First-principles data

## gaseous SbOCl2, name: dichlorooxoantimony
binary-encounter-Bethe (BEB) theory on Hartree-Fock orbitals with an ωB97M-V threshold results
remark: not checked against measurements
peak total electron-impact ionization cross section: 10.8 Å²
electron energy at the peak of the ionization cross section: 72 eV

## gaseous HCO, name: formyl radical
binary-encounter-Bethe (BEB) theory on Hartree-Fock orbitals with an ωB97M-V threshold results
peak total electron-impact ionization cross section: 3.34 Å²

## gaseous ZnClI, name: chloroiodozinc
binary-encounter-Bethe (BEB) theory on Hartree-Fock orbitals with an ωB97M-V threshold results
remark: not checked against measurements
peak total electron-impact ionization cross section: 10.8 Å²
electron energy at the peak of the ionization cross section: 63 eV

## gaseous ZnCl2(py), name: dichloro(pyridine)zinc
binary-encounter-Bethe (BEB) theory on Hartree-Fock orbitals with an ωB97M-V threshold results
remark: not checked against measurements
peak total electron-impact ionization cross section: 19.8 Å²
electron energy at the peak of the ionization cross section: 78 eV

## gaseous ClF3, name: chlorine trifluoride
binary-encounter-Bethe (BEB) theory on Hartree-Fock orbitals with an ωB97M-V threshold results
remark: not checked against measurements
peak total electron-impact ionization cross section: 5.62 Å²
electron energy at the peak of the ionization cross section: 116 eV

## gaseous ScH(vinyl)2, name: hydridodivinylscandium
binary-encounter-Bethe (BEB) theory on Hartree-Fock orbitals with an ωB97M-V threshold results
remark: not checked against measurements; Hartree-Fock's electronic state may differ from DFT's
peak total electron-impact ionization cross section: 13.8 Å²
electron energy at the peak of the ionization cross section: 69 eV

## gaseous BaCl2, name: barium dichloride
binary-encounter-Bethe (BEB) theory on Hartree-Fock orbitals with an ωB97M-V threshold results
remark: not checked against measurements; too low, as an outer core shell is left out
peak total electron-impact ionization cross section: 11.9 Å²
electron energy at the peak of the ionization cross section: 56 eV

## gaseous HfCpH, name: (cyclopentadienyl)hydridohafnium
binary-encounter-Bethe (BEB) theory on Hartree-Fock orbitals with an ωB97M-V threshold results
remark: not checked against measurements; Hartree-Fock's electronic state may differ from DFT's; a ground state's spin is unsure; spin-contaminated; a structure keeps a stray imaginary mode
peak total electron-impact ionization cross section: 16.8 Å²
electron energy at the peak of the ionization cross section: 65 eV

## gaseous InMe2(SMe), name: (methanethiolato)dimethylindium
binary-encounter-Bethe (BEB) theory on Hartree-Fock orbitals with an ωB97M-V threshold results
remark: not checked against measurements
peak total electron-impact ionization cross section: 16.9 Å²
electron energy at the peak of the ionization cross section: 70 eV

## gaseous SnMe3Ph, name: trimethyl(phenyl)tin
binary-encounter-Bethe (BEB) theory on Hartree-Fock orbitals with an ωB97M-V threshold results
remark: not checked against measurements
peak total electron-impact ionization cross section: 25.2 Å²
electron energy at the peak of the ionization cross section: 70 eV

## gaseous GeCl2(PH3), name: dichloro(phosphine)germanium
binary-encounter-Bethe (BEB) theory on Hartree-Fock orbitals with an ωB97M-V threshold results
remark: not checked against measurements
peak total electron-impact ionization cross section: 14.6 Å²
electron energy at the peak of the ionization cross section: 64 eV

## gaseous SiMe(NMe2)2, name: bis(dimethylamido)(methyl)silicon
binary-encounter-Bethe (BEB) theory on Hartree-Fock orbitals with an ωB97M-V threshold results
remark: not checked against measurements
peak total electron-impact ionization cross section: 21.7 Å²
electron energy at the peak of the ionization cross section: 74 eV